Within r2SCAN ΔSCF, a defect pair of a scandium atom occupying a gallium lattice site and a cadmium atom occupying a gallium lattice site in wurtzite GaN (P63mc, no. 186) (charge -1, atom: N with 2 Ga at 1.88 to 1.89 Å, 1 Sc at 2.01 Å and 1 Cd at 2.18 Å, 2.0 Å from the defect) (remark: such values missed their lab check) is found to have a ΔEB(N 1s) relative to the perfect crystal of -1.32 eV, an initial-state N 1s binding-energy shift with respect to the pristine crystal of -1.28 eV and a final-state term of the N 1s CLS (referenced to the defect-free bulk) of -0.04 eV.
A defect pair of an oxygen vacancy defect and a silicon atom occupying a hafnium lattice site in ordered Hf0.5Zr0.5O2 (Pc, no. 7) (polar orthorhombic phase, Hf and Zr in alternate (001) planes, charge +1, spin 1/2, on the O site with 2 Hf and 2 Zr at a mean 2.19 Å, about C1 symmetry, nucleus: Zr with 6 O at 2.04 to 2.26 Å, 3.49 Å from the atom with the most spin) was studied in DD-PBE0 on HSE06 geometries (remark: hardly checked against measurements for such a metal; this charge is never the stable one; much of the isotropic part may be the PAW potential's error; the isotropic part is numerically unsure by about 3 MHz; the orbital term is left out, and may be large; the isotropic part lacks core polarization), where its ⁹¹Zr isotropic hyperfine coupling constant equals -50.6 MHz.
P on Si's site next to a vacancy of Si in 4H-SiC (P63mc) (on the hexagonal site of Si and the quasi-cubic site of Si, net spin 3 μB at charge 0 and 2 μB at charge -1, in a metastable form at charge 0) was studied in HSE06 (remark: such values missed their lab check), where its spectral width of the emission at T = 0 K (e⁻ capture, initial q = 0) equals 0.34 eV and its emission bandwidth at 0 K for hole capture by a center of charge -1 equals 0.35 eV.
A Ga atom (bonded to 4 O; 3.27 Å from the defect) at an O vacancy (charge +2; the missing O was bonded to 1 In, 2 Ga and 1 Zn; nearest metals In at 2.0 Å, Ga at 2.3 Å, Zn at 2.4 Å, Ga at 2.4 Å and In at 2.7 Å) in amorphous phase of In-Ga-Zn-O with 1:3:2 cation stoichiometry was studied in r²SCAN (remark: not checked against measurements; a learned potential made the glass; includes a lasting rearrangement of the glass; without the cell's charged background, about 0.2 eV higher per unit of positive charge; with the core hole its sign may differ), where its initial-state Ga 1s core-level binding energy shift relative to the Ga average in the defect-free film equals -0.13 eV and its initial-state Ga 1s core-level binding energy shift relative to the same atom in the defect-free structure equals 0.16 eV.
ZnTe (F-43m) with N on 3.12% of the Te sites (5.6×10²⁰ cm⁻³) (periodic array of neutral dopants, at the undoped r2SCAN+rVV10 lattice, no spin-orbit coupling) was studied in r²SCAN (remark: not checked against measurements), where its distance of EF below the VB edge (undoped host, equal number of holes, jellium countercharge) equals 0.160 eV.
Within HSE06, a defect pair of a zinc atom occupying an aluminum lattice site and a gallium atom occupying an aluminum lattice site in sapphire (Al2O3) (charge 0, spin 1/2, about C1 symmetry, nucleus: O with 2 Al at 1.81 to 1.89 Å, 1 Zn at 1.91 Å and 1 Ga at 2.01 Å, 4.1 Å from the atom with the most spin) (remark: HSE06, which gave the structure, may spread the hole too far) is found to have a site-projected net spin of p character (PAW sphere) of 0.040 electrons.
Within PBEsol on r2SCAN+rVV10 geometries, a polar Pca2_1 ZrO2(001) slab between the (110) faces of two molybdenum electrodes shorted together (8 cation planes thick, bcc Mo strained to fit the film, abrupt single-domain model, polarization counted from cubic fluorite, with 1/2 N added for each outermost cation at its top interface, polarized away from the top interface) (remark: not checked against measurements; includes any change in the interface's reconstruction) is found to have a nitridation energy of the stoichiometric interface (relative to N2 at 0 K, uncorrected) of -1.99 eV per N added.
Within PBE0-D3(BJ)//ωB97X-D3(BJ), gaseous Cr(CO)4(N2) (name: tetracarbonyl(dinitrogen)chromium) is found to have an ionisation energy (vertical) of 8.00 eV.
Within DD-r2SCAN, a silver atom occupying a silicon lattice site in alpha-quartz SiO2 (P3221, no. 154) (net spin 1 μB at charge 0 and 0 μB at charge -1) is found to have a mass-weighted lattice relaxation ΔQ between the 0 and -1 charge states of 12.17 amu^½ Å and a maximum displacement of any atom between the q = 0 and q = -1 geometries of 0.86 Å.
The reaction Pb* + 2 F* + 2 CH4(g) → Pb vacancy + Pb(CH3)2(g) + 2 HF(g) at a top Pb atom (originally bonded to 7 F) on (111) surface of β-PbF2 (1.35 nm² cell) was studied in rev-vdW-DF2//r2SCAN+rVV10 (remark: r2SCAN+rVV10 missed its lab check on which materials etch; may include a rearrangement of the surface; the vacancy's form may be peculiar to r2SCAN+rVV10), where its overall reaction energy, normalised to the number of atoms removed equals 6.38 eV.
the gas-phase protolysis IrH2F4 + H2 → IrH3F3 + HF was studied in ωB97X-D3(BJ) (remark: a species has a lower, rearranged form; a species is a high-lying quartet, not what would really form), where its distance between the newly bonded Ir and H atoms in the first product equals 1.58 Å, its Mayer bond index for the Ir-H bond formed in the first product equals 0.85 and its net atomic charge of Ir in the first product by Hirshfeld partitioning equals 0.54 e.
Within r2SCAN-D4//ωB97X-D3(BJ), the reactant complex of the gas-phase ligand exchange MgCp2 + AlCl3 → MgCpCl + AlCpCl2 (singlet) (remark: not checked against measurements) is found to have a ΔH_298 with respect to the isolated reactants of -82.6 kJ mol⁻¹.
A carbon atom occupying an aluminum lattice site in Al7BN8 (Cm, no. 8) (an ordered alloy, on the 4b site with 4 N neighbours at a mean 1.90 Å) was studied in r2SCAN with HSE06 band edges (remark: an unsure finite-size correction; the host's gap may be too narrow; this method missed its lab check), where its (3−/−) thermodynamic transition level above the valence band edge equals 4.41 eV and its (3−/−) thermodynamic transition level below the conduction band edge equals 0.68 eV.
the aqueous cleavage of the Si-N bond of Si(OPO(OH)2)(OH)2-NHSiH3 (a cluster model of nitride in phosphoric acid) by H3PO4 with H3O⁺ (3 further explicit waters, etchant at 1 mol/L, its parts already together, associative path) was studied in LC-ωPBE-D3(BJ)/SMD//B3LYP-D4 (remark: this method missed its lab check; the change with temperature is unreliable; ωB97M-V's Si-N barriers are far below those from measured etch rates), where its log10 k (Eyring, per bond, k in s⁻¹, 80 °C, 1 M preassociated etchant) equals 8.3 and its log10 k (Eyring, per bond, k in s⁻¹, 160 °C, 1 M preassociated etchant) equals 7.9.
A surface Hf atom (bonded to 6 O, and to O of the adsorbate; 1.6 Å below the adsorbate-free surface's top heavy atom) beside the adsorbed product of the step O-AlMeCl* + H2O → O-AlCl(OH)* + CH4 (earlier: AlMe2Cl monomer binds at O-H and loses Me as CH4) on (-111)-oriented monoclinic HfO2 after surface hydroxylation (2.3 × 10¹⁴ terminal and 2.3 × 10¹⁴ bridging OH groups/cm²) (coverage 0.76 per nm²) was studied in PBEsol ΔSCF on r2SCAN+rVV10 geometries (remark: its lab check passed, but had no case like this; the product may have lower forms; less sure for a transition metal in a compound), where its Hf 4f7/2 BE shift from the substrate signal equals 0.21 eV.
Within r²SCAN, Ge on Al's site next to Mg on Al's site in wurtzite AlN (P63mc) (charge 0) is found to have a net atomic charge from Bader analysis for one N atom 3.3 Å from the center of the defect of -2.16 e, an avg. Bader charge (2 N sites, 3.4 Å from defect center) of -2.40 e, an avg. Bader charge (2 Al sites, 3.4 Å from defect center) of 2.41 e, an avg. Bader charge (3 Al sites, 4.1 Å from defect center) of 2.41 e and a net atomic charge from Bader analysis for one Al atom 4.7 Å from the center of the defect of 2.41 e.
a single oxygen atom on the (100) face of gold was studied in r2SCAN+rVV10 (remark: this method missed its lab check on barriers), where its lowest hopping diffusion barrier equals 0.065 eV.
nitrogen substituting for oxygen near the interface of amorphous HfO2 on amorphous InGaZn4O7 (1.7 Å into the amorphous HfO2 from interface 2, at a site bonded to 3 Hf) was studied in HISS (remark: one site in one model; includes a wider rearrangement of the stack; not converged with the cell's size; the same calculation in HSE06 missed its lab check), where its trap energy ET − EV for the +5/-1 transition, with respect to the a-InGaZn4O7 valence band equals 2.75 eV.
Within TASK on r2SCAN geometries, Zn2SnO4 (P4122) with W at 3.1×10²¹ cm⁻³ on 12.5% of Zn sites (periodic array of neutral dopants, site beside 6 O, at the undoped r2SCAN lattice, site symmetry 2, no spin-orbit coupling) (remark: not checked against measurements) is found to have a Fermi level relative to the conduction band minimum in the rigid-band model of the undoped host with the same number of electrons of 1.801 eV and a DOS at the Fermi level in the rigid-band approximation (undoped host, same electron density) of 3.8e+21 per eV per cm³.
The recoil ejection of TiO from the surface of TiN(100) with 2 O substituted for each N at 5.6 per nm², from the bare surface (kick along the outward normal to the group TiO as a whole with ligands that it shared with its neighbours, which has 3 Ti-N, 2 Ti-O and 1 O-Ti bonds to the surface and whose Ti lies 1.77 Å below the highest atom, 0.71 nm² cell at 0 K) was studied in r²SCAN, where its mean Bader charge on the bonded N neighbors before the kick equals -1.69 e, its mean Bader charge on the bonded O neighbors before the kick equals -1.28 e and its mean Bader charge on the bonded Ti neighbors before the kick equals 2.13 e.
Within r2SCAN with semicore states, a Ga atom (bonded to 4 O at 1.81 to 1.95 Å) in indium gallium oxide (amorphous, 1 In per 2 Ga) (defect-free, quenched sample 6) (remark: such values missed their lab check; a learned potential made the glass) is found to have a ⁷¹Ga quadrupole coupling C_Q (eQV_zz/h) of -24.6 MHz.
The band of the Mo-Cl stretch of Cl bonded to two Co and Mo (one mode per cell) at the reacting site after the step MoCl5 → MoCl4* + Cl* on uncovered (0001) face of cobalt (0.8 nm² cell) was studied in rev-vdW-DF2 (remark: the product may have lower forms), where its mean bond distance of the stretching bonds equals 2.404 Å.
The reaction O-H* + ZrCp(NMe2)3 → O-Zr(NMe2)3* + CpH (first ligand exchange) on hydroxylated monoclinic ZrO2(-111), with 4.5 bridging OH per nm² (1.33 nm² cell) was studied in rev-vdW-DF2//r2SCAN+rVV10 (remark: r2SCAN+rVV10 missed its lab check on barriers; a higher saddle may lie on the way; the saddle covers only a later part of the step; the saddle covers only part of the step), where its backward barrier from the adsorbed products equals 0.71 eV.
the reaction CH3CH2CH3* → CH3CH2CH2* + H* on Al/Cu-terminated θ-CuAl2(101) was studied in RPBE//rev-vdW-DF2 (remark: not checked against measurements), where its ΔEr (each adsorbed species calculated separately) equals 0.42 eV.